We ran HSE06 on HfLi2N2 [P-3m1, no. 164] and found that its theoretical E_gap is 2.9 eV. When a dilute P solute in Mo3B2 [P4/mbm] is calculated with r2SCAN, the solution enthalpy ΔH_sol of phosphorus is -0.09 eV, the E_sol(P) at the solubility limit is 1.34 eV and the V(cell with one P solute) − V(pristine cell) is 6.3 Å3. We ran r2SCAN+rVV10 on GaMnGe [P4/nmm, no. 129] and found that its bulk elastic modulus is 75 GPa. When V2CePbO8 [I-4, no. 82] is calculated with r2SCAN+U, the calculated density is 6.17 g/cm3 and the ΔE vs. competing phases is 9 meV atom⁻¹.